First-principles data

compound  case  functional  remark  quadrupole coupling C_Q of ¹⁷O [MHz]  field-gradient asymmetry η
low-density amorphous structure of InGaZnO₄ at 4.75 grams per cubic centimetre  O atom (bonded to 2 Ga and 1 Zn at 1.84 to 1.95 Å), defect-free, quenched sample 5  DFT-r2SCAN  such values missed their lab check; a learned potential made the glass  5.07  0.42